compound; case; functional; remark; result
amorphous indium gallium zinc oxide with an atomic ratio of In:Ga:Zn = 3:1:2; "In atom (bonded to 6 O; 2.63 Å from the defect) at an O vacancy (charge +2; the missing O was bonded to 3 In and 1 Zn; nearest metals Zn at 1.9 Å, In at 2.3 Å, In at 2.4 Å, In at 2.6 Å and In at 3.4 Å)"; LAK on r2SCAN geometries; "such values missed their lab check, which had only other elements; a learned potential made the glass; includes a lasting rearrangement of the glass"; QCC C_Q for In-115 76 MHz
a-InGaZnO4 (cooling rate 270 K/ps); "In atom (bonded to 5 O; to 6 O without the defect; 2.09 Å from the defect) at an O vacancy holding one H (charge +1; as H on metal; the missing O was bonded to 2 In and 1 Ga; nearest metals Ga at 1.9 Å, In at 2.1 Å, In at 2.5 Å, Ga at 3.5 Å and In at 3.5 Å)"; HSE06 on r2SCAN geometries; "such values missed their lab check, which had only other elements; a learned potential made the glass"; QCC C_Q for In-115 336 MHz
a-InGaO (In:Ga = 1:1); "In atom (bonded to 4 O; to 5 O without the defect; 3.87 Å from the defect) at an O vacancy (charge 0; the missing O was bonded to 1 In and 2 Ga; nearest metals Ga at 1.5 Å, Ga at 1.6 Å, In at 2.3 Å, In at 3.5 Å and Ga at 3.6 Å)"; HSE06 on r2SCAN geometries; "such values missed their lab check, which had only other elements; a learned potential made the glass; includes a lasting rearrangement of the glass"; QCC C_Q for In-115 -329 MHz
amorphous indium gallium zinc oxide with an atomic ratio of In:Ga:Zn = 4:1:1; "In atom (bonded to 6 O; 3.93 Å from the defect) at an O vacancy (charge 0; the missing O was bonded to 4 In; nearest metals In at 1.6 Å, In at 2.0 Å, In at 2.2 Å, In at 2.6 Å and Ga at 3.7 Å)"; HSE06 on r2SCAN geometries; "such values missed their lab check, which had only other elements; a learned potential made the glass; it may ionize in a larger cell"; QCC C_Q for In-115 306 MHz
a-InGaO (In:Ga = 3:1); "In atom (bonded to 6 O; 3.36 Å from the defect) at interstitial H (charge -1; as H on metal; nearest metals In at 1.9 Å, In at 2.0 Å, In at 3.2 Å, In at 3.4 Å and In at 3.5 Å)"; LAK on r2SCAN geometries; "such values missed their lab check, which had only other elements; a learned potential made the glass; usually not the lowest form at this charge"; QCC C_Q for In-115 306 MHz
amorphous indium gallium zinc oxide with an atomic ratio of In:Ga:Zn = 2:1:1; "In atom (bonded to 5 O; 2.78 Å from the defect) at an O vacancy (charge +2; the missing O was bonded to 3 In and 1 Zn; nearest metals In at 2.1 Å, In at 2.4 Å, Zn at 2.5 Å, In at 2.8 Å and Zn at 3.1 Å)"; LAK on r2SCAN geometries; "such values missed their lab check, which had only other elements; a learned potential made the glass; includes a lasting rearrangement of the glass"; QCC C_Q for In-115 230 MHz
non-crystalline In2O3; "In atom (bonded to 6 O; 3.67 Å from the defect) at interstitial H (charge -1; as H on metal; nearest metals In at 1.9 Å, In at 2.0 Å, In at 2.8 Å, In at 2.8 Å and In at 3.3 Å)"; r2SCAN meta-GGA; "such values missed their lab check, which had only other elements; a learned potential made the glass; usually not the lowest form at this charge"; "QCC C_Q for In-115 -101 MHz; electric field gradient asymmetry parameter 0.16"
amorphous indium gallium zinc oxide with an atomic ratio of In:Ga:Zn = 1:1:2; "In atom (with a share of the trapped electrons; neighbours O at 2.19, 2.22, 2.23 and 2.42 Å; nearest metal Zn at 2.85 Å; 3.47 Å from the defect) at an O vacancy holding one H (charge -1; as H on metal; the missing O was bonded to 1 In, 1 Ga and 2 Zn; nearest metals Zn at 2.0 Å, Ga at 2.0 Å, In at 2.1 Å, Zn at 2.3 Å and Zn at 3.4 Å)"; r2SCAN meta-GGA; "such values missed their lab check, which had only other elements; a learned potential made the glass; it may ionize in a larger cell; metals trap two of the electrons, and in HSE06 such forms are almost never as stable as charge +1"; "QCC C_Q for In-115 382 MHz; electric field gradient asymmetry parameter 0.54"
amorphous indium gallium zinc oxide with an atomic ratio of In:Ga:Zn = 1:1:4; "In atom (with a share of the trapped electrons; neighbours O at 2.17, 2.19, 2.20 and 2.42 Å; nearest metal Ga at 3.16 Å; 1.92 Å from the defect) at an O vacancy (charge 0; the missing O was bonded to 1 In, 1 Ga and 1 Zn; nearest metals In at 1.9 Å, Zn at 2.0 Å, Ga at 2.0 Å, Zn at 3.2 Å and Zn at 3.3 Å)"; r2SCAN meta-GGA; "such values missed their lab check, which had only other elements; a learned potential made the glass; it may ionize in a larger cell; the sign means little, as η is near 1"; "QCC C_Q for In-115 -136 MHz; electric field gradient asymmetry parameter 0.99"
amorphous indium gallium zinc oxide with an atomic ratio of In:Ga:Zn = 10:1:1; In atom (bonded to 5 O at 2.04 to 2.39 Å), undefected host, quenched structure no. 1; r2SCAN with semicore states; "such values missed their lab check, which had only other elements; a learned potential made the glass; the sign means little, as η is near 1"; QCC C_Q for In-115 -102 MHz
amorphous indium gallium zinc oxide with an atomic ratio of In:Ga:Zn = 1:2:1; "In atom (bonded to 5 O; 3.67 Å from the defect) at interstitial H (charge -1; as H on metal; nearest metals Ga at 1.6 Å, Ga at 2.4 Å, Ga at 2.7 Å, Ga at 2.8 Å and Zn at 3.4 Å)"; HSE06 on r2SCAN geometries; "such values missed their lab check, which had only other elements; a learned potential made the glass; usually not the lowest form at this charge"; QCC C_Q for In-115 91 MHz
amorphous indium gallium zinc oxide with an atomic ratio of In:Ga:Zn = 2:2:1; In atom (bonded to 6 O at 2.10 to 2.35 Å), undefected host, quenched structure no. 1; r2SCAN meta-GGA; "such values missed their lab check, which had only other elements; a learned potential made the glass; the sign means little, as η is near 1"; "QCC C_Q for In-115 133 MHz; electric field gradient asymmetry parameter 1"
amorphous indium gallium zinc oxide with an atomic ratio of In:Ga:Zn = 1:3:2; "In atom (bonded to 5 O; 3.97 Å from the defect) at an O vacancy (charge +2; the missing O was bonded to 3 Ga; nearest metals Ga at 1.9 Å, Ga at 1.9 Å, Ga at 2.4 Å, Zn at 2.7 Å and Zn at 3.1 Å)"; HSE06 on r2SCAN geometries; "such values missed their lab check, which had only other elements; a learned potential made the glass"; QCC C_Q for In-115 -144 MHz
a-InZnO (In:Zn = 5:1); "In atom (bonded to 7 O; to 6 O without the defect; 3.97 Å from the defect) at an O vacancy holding two H (charge +2; as one H on metal and a hydroxyl; the missing O was bonded to 3 In; nearest metals In at 2.1 Å, In at 2.1 Å, In at 2.3 Å, In at 3.4 Å and In at 3.6 Å)"; LAK on r2SCAN geometries; "such values missed their lab check, which had only other elements; a learned potential made the glass; includes a lasting rearrangement of the glass"; QCC C_Q for In-115 113 MHz
a-InZnO (In:Zn = 1:1); "In atom (bonded to 6 O; 3.58 Å from the defect) at interstitial H (charge -1; as H on metal; nearest metals In at 1.8 Å, Zn at 2.3 Å, Zn at 2.6 Å, Zn at 2.7 Å and In at 3.2 Å)"; r2SCAN meta-GGA; "such values missed their lab check, which had only other elements; a learned potential made the glass; usually not the lowest form at this charge"; "QCC C_Q for In-115 119 MHz; electric field gradient asymmetry parameter 0.56"
amorphous indium gallium zinc oxide with an atomic ratio of In:Ga:Zn = 4:2:3; "In atom (bonded to 5 O; 3.12 Å from the defect) at interstitial H (charge +1; as a hydroxyl; nearest metals Zn at 2.3 Å, In at 2.4 Å, Ga at 2.5 Å, Zn at 2.7 Å and In at 3.0 Å)"; HSE06 on r2SCAN geometries; "such values missed their lab check, which had only other elements; a learned potential made the glass; includes a lasting rearrangement of the glass"; QCC C_Q for In-115 139 MHz
a-InGaO (In:Ga = 1:2); "In atom (bonded to 5 O; 2.86 Å from the defect) at interstitial H (charge +1; as a hydroxyl; nearest metals Ga at 2.5 Å, In at 2.6 Å, In at 2.6 Å, In at 2.9 Å and In at 2.9 Å)"; r2SCAN meta-GGA; "such values missed their lab check, which had only other elements; a learned potential made the glass; includes a lasting rearrangement of the glass; the sign means little, as η is near 1"; "QCC C_Q for In-115 -186 MHz; electric field gradient asymmetry parameter 0.94"
amorphous indium gallium zinc oxide with an atomic ratio of In:Ga:Zn = 5:1:3; In atom (bonded to 5 O at 2.07 to 2.21 Å), undefected host, quenched structure no. 4; HSE06 on r2SCAN geometries; "such values missed their lab check, which had only other elements; a learned potential made the glass"; QCC C_Q for In-115 172 MHz
amorphous In-Ga-Zn oxide (In:Ga:Zn = 3:1:1); "In atom (bonded to 5 O; 2.57 Å from the defect) at an O vacancy holding one H (charge -1; as H on metal; the missing O was bonded to 3 In and 1 Ga; nearest metals Ga at 1.7 Å, In at 2.4 Å, In at 2.6 Å, In at 2.9 Å and In at 3.4 Å)"; LAK on r2SCAN geometries; "such values missed their lab check, which had only other elements; a learned potential made the glass; it may ionize in a larger cell; metals trap two of the electrons, and in HSE06 such forms are almost never as stable as charge +1; includes a lasting rearrangement of the glass"; QCC C_Q for In-115 233 MHz